r2SCAN run on PbCdRb2 [Cmcm], constrained to the Cs2CdPb lattice finished: shear modulus (VRH average) = 4.28 GPa, Young's modulus E in the Hill approximation = 10.70 GPa, Poisson's ratio νH in the Hill approximation = 0.249, longitudinal sound velocity vl (polycrystalline) = 1.738 km/s, polycrystalline shear wave velocity = 1.004 km/s
r2SCAN run on Ag3Ba2Se2S2 [I4/mmm] finished: mean atomic volume = 25 Å^3/atom
optB88-vdW run on In2ScSe4 [R-3m] (remark: doubtful: it includes the strain energy of another functional's geometry) finished: formation energy from the elements = -0.9 eV/atom
r2SCAN run on Au3RuMg4 [P4/mmm] finished: formation energy from the elements = -0.4 eV/atom
PBEsol run on Na2CdSnSe4 [I-4], on the lattice of Na2MnSnSe4 finished: average nearest-neighbor distance ⟨dNN⟩ = 2.615 Å, average Cd-site bond length (4 nearest neighbors) = 2.602 Å
PBEsol+DMFT run on Nb2SSeTe2 [P3m1] finished: theoretical E_gap = 0.0 eV
PET-OMat-S (machine-learned potential) run on Co3Ni2 [I4/mmm] finished: mean atomic volume = 11 Å^3/atom
HSE06 run on ZnSr2Ba3O6 [C2] finished: mass density = 5.662 g cm⁻³, average nearest-neighbor distance ⟨dNN⟩ = 2.350 Å, unit cell dimension a = 6.370 Å, b-axis lattice constant = 11.45 Å, unit-cell edge length c = 6.274 Å, conventional-cell β = 106.4 deg
PBEsol run on RaSr2PdO5 [Immm], +1.6% uniaxial strain along [010], other dimensions held finished: average DOS within approximately ±0.2 eV of the Fermi level = 0.422 states/eV per atom, energy relative to the unstrained structure = 2.038 meV/atom, applied uniaxial stress (σ > 0 for tension) = 2.919 GPa
HSE06+D3(BJ) run on W2TaS4Se2 [P3m1], +0.75% isotropic strain within the (0001) plane finished: average DOS within approximately ±0.2 eV of the Fermi level = 0.173 states/eV per atom
PBEsol+SOC run on V2Pd3Pt3 [Pmmm] finished: total magnetic moment per atom = 0.1 μB per atom
OFR2 run on In5GaAs2Sb4 [Pm], -0.5% uniaxial strain along [010] (remark: doubtful) finished: average DOS within approximately ±0.4 eV of the Fermi level = 0.478 states/eV per atom